Task: estimate the PBEsol result for silicon atoms randomly occupying tantalum lattice sites in Ta (tantalum) in Im-3m, cubic (c = 6.0/100 per lattice site).
Answer: DOS at E_F 1.1 states/(eV atom)

Q: What does PBEsol on rescaled r2SCAN geometries give for a free-standing 0.67 nm thick (010) film of NiSi in Pnma (4 atomic layers, with 3.5 O atoms/nm² adsorbed in an ordered layer on the top face)?
A: The density of states at the Fermi energy per conductor atom is 0.336 states/(eV atom).

Q: What does PBEsol on rescaled r2SCAN geometries give for a free-standing [100] NW (diameter 1.06 nm) of WSi2 (tungsten disilicide) in I4/mmm, tetragonal (21 atoms per unit cell, composition W7Si14) (remark: functionals differ widely on its moments; its moments gain little, and may vanish with more k-points)?
A: The DOS at E_F is 0.707 states/(eV atom).

Task: estimate the r2SCAN on PBEsol geometries result for amorphous Al2Sc (a-Al2Sc) (generated by melt quenching) (remark: a learned potential made the glass).
Answer: density of states at the Fermi energy N(E_F) 0.59 states/(eV atom) and energy above the Fd-3m crystal 0.240 eV/atom

Q: What does PBEsol give for randomly placed Si atoms on Mo sites in Mo2N in I41/amd (12.0 per 100 lattice sites, or 18% of the Mo sites) (remark: the perfect host distorts too; even the perfect host changes shape in PBEsol, so it may not keep this structure; a cell changed shape, which a film might not allow)?
A: The DOS at E_F is 0.50 states/(eV atom).

Q: What does r2SCAN on PBEsol geometries give for silicon atoms randomly occupying tantalum lattice sites in TaN (tantalum nitride) in Fm-3m, cubic (12% of Ta sites, equivalent to 5.8 per 100 total lattice sites) (remark: the perfect host distorts too; many defects may have changed form on relaxing)?
A: The DOS at E_F is 0.27 states/(eV atom).

Task: estimate the r2SCAN on PBEsol geometries result for randomly placed Al vacancies in NiAl in Pm-3m (11.8 per 100 lattice sites, or 24% of the Al sites) (remark: many defects may have changed form on relaxing; not fully relaxed).
Answer: DOS at E_F 0.52 states/(eV atom)

Task: estimate the PBEsol on rescaled r2SCAN geometries result for a free-standing (10-10) slab, 0.37 nm thick, of NbSi2 (niobium disilicide) in P6222, hexagonal (atomic layers: 5, termination: Si on both faces, as-cut spacing to next Si layer: 0.66 Å).
Answer: DOS at E_F 0.450 states/(eV atom)